Crystal, Space group, System, Theory, Volume [Å³/atom]
CuRuScSn, F-43m, -, PET-OMat-S (machine-learned potential), 16.7
BaO9Sr2Ti3, P4/mmm, "(100) biaxial strain, ε = +1%", GGA-PBEsol, 12.3